Simulation summary

When BiMoN3 (Ama2) (+1% uniaxial strain along [100]) is calculated with PBEsol, the reciprocal of the direction-averaged inverse hole effective mass is 0.450 m₀, the energy difference ΔE with respect to the unstrained lattice is 0.914 meV/atom and the uniaxial stress σ (positive in tension) is 1.952 GPa.
We ran MS1 on hcp Ar (P6_3/mmc) (at 1 GPa) and found that its reciprocal of the direction-averaged inverse hole effective mass is 2.773 m₀.
When monoclinic ZrPtS4 (P2/m) (+0.5% uniaxial strain along [001]) is calculated with TASK (remark: doubtful), the reciprocal of the direction-averaged inverse hole effective mass is 1.027 m₀.
When rhombohedral In2Al5As6P (R3m) is calculated with WC, the reciprocal of the direction-averaged inverse hole effective mass is 0.247 m₀.
When orthorhombic CsRbMnF5 (Pmmm) is calculated with r²SCAN (remark: doubtful), the reciprocal of the direction-averaged inverse hole effective mass is 1.614 m₀.
We ran SCC-DFTB+LJ (tight binding) on monoclinic C24H28N2O4 (C2/c) (at 1 GPa) (remark: doubtful) and found that its reciprocal of the direction-averaged inverse hole effective mass is 4.445 m₀.
When orthorhombic GaB2N2P (Fmm2) is calculated with r²SCAN+rVV10, the reciprocal of the direction-averaged inverse hole effective mass is 0.891 m₀.
We ran LDA on trigonal PbZn2Se2Te (P3m1) and found that its reciprocal of the direction-averaged inverse hole effective mass is 0.454 m₀.
When C10H6Se2 (P-1) (on the lattice of C10H6S2) is calculated with r²SCAN+D3(BJ) (remark: doubtful), the reciprocal of the direction-averaged inverse hole effective mass is 1.888 m₀.
When trigonal ordered Ga0.5Al0.5Te0.125Se0.875 (P3m1) is calculated with TASK, the reciprocal of the direction-averaged inverse hole effective mass is 0.287 m₀.
When Na6AsPS8 (Pm) is calculated with SG4 (remark: doubtful), the reciprocal of the direction-averaged inverse hole effective mass is 4.784 m₀.
We ran PBEsol on monoclinic MgVSbO6 (Cm) (remark: doubtful) and found that its reciprocal of the direction-averaged inverse hole effective mass is 5.387 m₀.
When tetragonal BaMgMnO4 (I4mm) is calculated with PBEsol (remark: doubtful: it relaxed to a cell whose proportions differ from the given one's by over 8%), the reciprocal of the direction-averaged inverse hole effective mass is 1.846 m₀ and the maximum atom-resolved spin moment is 2.553 Bohr magnetons.
When trigonal Pb5CdSe3Te3 (P3m1) is calculated with PBEsol, the reciprocal of the direction-averaged inverse hole effective mass is 0.168 m₀.
We ran PBEsol on trigonal ordered SnPbS0.5Se1.5 (P3m1) (at 1.5 GPa) and found that its reciprocal of the direction-averaged inverse hole effective mass is 0.157 m₀.
We ran EV93 on cubic LiVRhTl (F-43m) and found that its reciprocal of the direction-averaged inverse hole effective mass is 0.337 m₀.
We ran rev-vdW-DF2 on trigonal BaAg2C2O6 (P-3) (on the lattice of PbAg2C2O6) (remark: doubtful) and found that its reciprocal of the direction-averaged inverse hole effective mass is 2.647 m₀.
When rhombohedral SnS2 (R-3m) (at 1 GPa) is calculated with rev-vdW-DF2, the reciprocal of the direction-averaged inverse hole effective mass is 0.733 m₀.
We ran LDA on trigonal ordered CaCd0.5Zn0.5OS (P3m1) and found that its reciprocal of the direction-averaged inverse hole effective mass is 0.566 m₀.
When monoclinic CaPbP2O8 (C2/c) is calculated with PBEsol, the reciprocal of the direction-averaged inverse hole effective mass is 1.888 m₀ and the median photon energy of the optical transitions is 8.671 eV.
We ran PBEsol on monoclinic Mg3Cd2HgTe6 (Cm) (+1.5% uniaxial strain along [100]) and found that its reciprocal of the direction-averaged inverse hole effective mass is 0.273 m₀, its energy difference ΔE with respect to the unstrained lattice is 0.805 meV/atom and its uniaxial stress σ (positive in tension) is 0.532 GPa.
We ran PBEsol on tetragonal EuLiTeF (P4/nmm) (remark: doubtful) and found that its reciprocal of the direction-averaged inverse hole effective mass is 7.185 m₀.
We ran PBEsol on cubic SrZrF6 (Fm-3m) (on the lattice of SrTiF6) (remark: doubtful) and found that its reciprocal of the direction-averaged inverse hole effective mass is 5.192 m₀.
When orthorhombic CaLa2O4 (Cmcm) is calculated with PBEsol+D3 (remark: doubtful), the reciprocal of the direction-averaged inverse hole effective mass is 1.173 m₀.
When cubic Ba2AlNbO6 (Fm-3m) (+2% biaxial strain in the (111) plane) is calculated with PBEsol (remark: doubtful: the result may have an error that comes from the set-up or the analysis), the reciprocal of the direction-averaged inverse hole effective mass is 1.247 m₀.
We ran AM05 on cubic SrS (Pm-3m) (at 1.5 GPa) and found that its reciprocal of the direction-averaged inverse hole effective mass is 0.403 m₀.
When InGaAl3P5 (R3m) (+3.6% biaxial strain in the (0001) plane, other dimensions held) is calculated with PBEsol, the reciprocal of the direction-averaged inverse hole effective mass is 0.281 m₀, the energy difference ΔE with respect to the unstrained lattice is 31.28 meV/atom and the average in-plane stress (tensile positive) is 6.095 GPa.
We ran PBEsol on tetragonal Cs5CuO2Te (P4/mmm) (remark: doubtful) and found that its reciprocal of the direction-averaged inverse hole effective mass is 2.103 m₀.
When orthorhombic RbTe (Pbam) (+1.6% uniaxial strain along [100]) is calculated with PBEsol, the reciprocal of the direction-averaged inverse hole effective mass is 0.557 m₀, the energy difference ΔE with respect to the unstrained lattice is 0.507 meV/atom and the uniaxial stress σ (positive in tension) is 0.277 GPa.
When hexagonal ordered NaSe0.5S0.5 (P6_3mc) (+1.6% biaxial strain in the (10-10) plane) is calculated with PBEsol, the reciprocal of the direction-averaged inverse hole effective mass is 0.623 m₀, the energy difference ΔE with respect to the unstrained lattice is 1.328 meV/atom and the average in-plane stress (tensile positive) is 0.697 GPa.
We ran PBEsol+D3(BJ) on CaNa2Se2 (P-3m1) (on the lattice of CaAg2Se2) and found that its reciprocal of the direction-averaged inverse hole effective mass is 1.065 m₀.
We ran LDA on monoclinic ordered MoS0.25Se0.75Te (Cm) (+3.6% shear strain between [010] and [100]) and found that its reciprocal of the direction-averaged inverse hole effective mass is 1.446 m₀, its energy difference ΔE with respect to the unstrained lattice is 1.778 meV/atom and its shear stress σs is 0.698 GPa.